## amorphous In-Ga-Zn-O (In:Ga:Zn = 2:1:2), O atom (bonded to 1 In, 1 Ga and 2 Zn at 1.87 to 2.16 Å), melt-quench model no. 2, without defects
r2SCAN with semicore states results
remark: such values missed their lab check; a learned potential made the glass; the sign means little, as η is near 1
¹⁷O quadrupole coupling constant (C_Q): 2.54 MHz

## splitting of CH3NC(CH3)NC* into co-products CH3CNCH3* and CN* on the (111) face of copper
optB88-vdW//rev-vdW-DF2 results
remark: the same calculation in rev-vdW-DF2 missed its lab check
reaction barrier measured from the adsorbed reactant: 1.34 eV

## Ga-Zn-O in the amorphous phase (Ga:Zn at. ratio 1:2), O atom (bonded to 3 Zn; 3.21 Å from the defect) at an O vacancy holding two H (charge 0; as two H on metals; the missing O was bonded to 1 Ga and 3 Zn; nearest metals Zn at 1.6 Å, Ga at 1.9 Å, Zn at 1.9 Å, Zn at 3.0 Å and Zn at 3.2 Å)
r2SCAN results
remark: not checked against measurements; a learned potential made the glass; with the core hole its sign may differ
initial-state O 1s binding energy relative to the average for oxygen in the defect-free film: -0.34 eV
O 1s BE shift (initial state only, same atom, defective minus pristine): 0.30 eV

## aqueous-phase Ge–Ge cleavage reaction of GeH2(GeH3)-GeH3 (a cluster model for Ge) with NH3, extra explicit H2O: 3, etchant: 1 mol/L, pathway: direct, no adduct
PBE0-D3(BJ)/SMD//B3LYP-D4 results
remark: this method missed its lab check
complexation free energy at 25 °C (reactant complex minus separated reactants): 25.0 kJ/mol
Gibbs energy of the first intermediate relative to the separated reactants (with the bond broken and a new group on the center, 25 °C): 136.6 kJ/mol
Gibbs energy of the 2nd intermediate with respect to the infinitely separated reactants at 25 °C (bond ruptured, new group attached to the centre): 139.4 kJ/mol
ΔG‡ for H transfer via TS3 measured from the separated reactants at 25 °C: 152.9 kJ/mol
Gibbs energy ΔG of the post-reactive complex relative to the reactants at infinite separation (25 °C): 67.9 kJ/mol